When hexagonal CsZnAs [P-6m2] is calculated with PBEsol+D3(BJ), the hole mass (harmonic mean over directions) is 0.171 m_e. When Fr2NaAlF6 [Fm-3m] is calculated with PET-MAD-S 1.6 (machine-learned potential), the lowest optical phonon at the zone centre (negative if imaginary) is 47.78 cm⁻¹. When GaBP2 [P3m1] is calculated with PBEsol, the lowest optical phonon at the zone centre (negative if imaginary) is 67.44 cm⁻¹. We ran r²SCAN on monoclinic BaPbC4N4S4 [C2] and found that its formation energy is -0.3 eV/atom.